PW91 predicts that CdAl2Se2Te2 [C2] has a mean electron effective mass of 0.19 m_e.

PBE gives Ga2AlN3 [Cm] (-3% isotropic strain within the (100) plane) a mean electron effective mass of 0.22 m_e.

WC predicts that GeSiO4 [P63] (at p = 6 GPa) has a mean electron effective mass of 0.54 m_e.

PBEsol gives Sc2Ge2Te5 [P-3m1] a mean electron effective mass of 0.50 m_e.

r2SCAN gives LaScB2O6 [R-3] (+0.75% uniaxial strain parallel to [11-20]) (remark: doubtful) a mean electron effective mass of 3.60 m_e.

PBEsol predicts that K2Na2OI2 [I4/mmm] has a mean electron effective mass of 0.31 m_e.

PBEsol predicts that ZrGeSi2O8 [Imm2] has a mean electron effective mass of 0.43 m_e.

PBE predicts that BaMgC2O6 [R-3m] has a mean electron effective mass of 0.96 m_e.